DFT results

transition state of the gas-phase ligand exchange Ru(dmpd)2 + Al(CH3)3 → Ru(dmpd)(CH3) + Al(dmpd)(CH3)2, singlet path, step 1 of 2; dmpd: 2,4-dimethylpentadienyl
functional: ωB97X-D3(BJ)
Ru-C bond length (bond that breaks during the reaction): 2.10 Å
MBO of the Ru–C bond that breaks in the reaction: 2.96
Al-C bond length (bond that breaks during the reaction): 1.99 Å
MBO of the Al–C bond that breaks in the reaction: 1.00
Ru-C bond distance (bond that forms during the reaction): 3.31 Å
Mayer bond order of the new Ru–C bond made by the reaction: 0.06

product complex of the gas-phase reaction RuCp2 + Si(CH3)(OSiH3)3 → Ru(CH3)Cp + Si(OSiH3)3(cyclo[CHCHCHCHCH]), singlet; second reactant: a molecular model of a methyl; surface modeled: a low-k organosilicate
functional: ωB97X-D3(BJ)
Ru-C bond length (bond that breaks during the reaction): 2.10 Å
MBO of the Ru–C bond that breaks in the reaction: 2.51
Si-C bond length (bond that breaks during the reaction): 3.16 Å
MBO of the Si–C bond that breaks in the reaction: 0.04
Ru-C bond distance (bond that forms during the reaction): 2.14 Å
Mayer bond order of the new Ru–C bond made by the reaction: 0.86

gas-phase reaction Ru(C2H5)Cp(CO)2 + SiH(NH2)3 → RuH(C2H5)(CO)2 + Si(NH2)3(cyclo[CHCHCHCHCH]), second reactant: a molecular model of a hydride on nitride; surface modeled: silicon nitride
functional: ωB97X-D3(BJ)
bond length r(Ru–C) (reactant 1, reacting bond): 2.25 Å
MBO(Ru–C) for the reacting bond in the first reactant: 1.82
net charge on the Ru atom in reactant 1 by Hirshfeld partitioning: 0.33 e
d(Si–H) of the reacting bond in the second reactant: 1.49 Å
Si-H Mayer BO (reacting bond, reactant 2): 0.95
q_Hirshfeld(Si) in reactant 2: 0.42 e

gaseous Ru(CO)⁻, doublet, anion of: carbonylruthenium
functional: ωB97X-D3(BJ)
Ru–C distance: 1.744 Å

gas-phase reaction Ru(C2H5)Cp(CO)2 + cyclo[OSiH2OSiH2] → Ru(OSiH2OSiH2CH2CH3)Cp(CO)2, second reactant: a molecular model of a siloxane ring of two Si; surface modeled: silica
functional: ωB97X-D3(BJ)
bond length r(Ru–C) (reactant 1, reacting bond): 2.13 Å
MBO(Ru–C) for the reacting bond in the first reactant: 0.91
net charge on the Ru atom in reactant 1 by Hirshfeld partitioning: 0.33 e
d(Si–O) of the reacting bond in the second reactant: 1.68 Å
Si-O Mayer BO (reacting bond, reactant 2): 1.06
partial atomic charge (Hirshfeld) on the reacting silicon of the second reactant: 0.5 e

transition state of the gas-phase ligand exchange Ru(C2H5)Cp(CO)2 + Al(CH3)2Cl → RuCpCl(CO)2 + Al(C2H5)(CH3)2, singlet pathway
functional: ωB97X-D3(BJ)
length of the Ru-C bond being cleaved: 3.00 Å
breaking-bond Ru-C MBO: 0.16
length of the Al-Cl bond being cleaved: 2.27 Å
breaking-bond Al-Cl MBO: 0.69
Ru···Cl separation in the nascent bond: 3.00 Å
Mayer's bond order for the nascent ruthenium-chlorine bond: 0.27

gas-phase insertion Ru(CH3)Cp(CO)2 + SiH2 → Ru(SiH2CH3)Cp(CO)2
functional: ωB97X-D3(BJ)
d(Ru–C) of the broken bond in the product: 3.63 Å
Ru–C Mayer bond order in the product (broken bond): 0.00
length of the new ruthenium–silicon bond in the reaction product: 2.36 Å
MBO(Ru–Si) for the new bond in the product: 0.87
length of the new silicon–carbon bond in the reaction product: 1.88 Å
MBO(Si–C) for the new bond in the product: 1.10